Calculated properties

| Crystal | System | Method | Remark | Gibbs free energy barrier at 25 °C (largest rise from the reactants or any preceding minimum) [kJ/mol] | log10 of the Eyring rate constant per bond (s⁻¹) at 25 °C and 1 M etchant |
|---|---|---|---|---|---|
| hydrolysis of GeH3–SiH3 (a cluster mimicking SiGe) at the Ge–Si bond promoted by H3PO4(aq) | 1 M etchant, +3 explicit H2O, direct reaction, no adduct formed | ωB97M-V/C-PCM//B3LYP-D4 | this method missed its lab check; ωB97M-V's barriers for Ge and SiGe are far above those from measured etch rates | 203.8 | -22.9 |